We ran r²SCAN+rVV10 on 1H-MoS$_{2}$ monolayer, free-standing, with two side-by-side S vacancies in the upper S plane and one Au atom (where it lands from above) and found that its Q$_{B}$(Au) is -0.23 e, its Hirshfeld atomic spin moment, Au is 0.06 Bohr magnetons, its M$_{tot}$ is 1 Bohr magnetons and its nearest-neighbour Au–Mo distance is 2.70 Å. When the gas-phase dissociative electron attachment e⁻ + BH2(OtBu) → BH(OtBu) + H⁻ is calculated with PBE0-D3(BJ)//ωB97X-D3(BJ) (remark: not checked against measurements), the thermochemical threshold E$_{th}$(0 K) is 3.61 eV.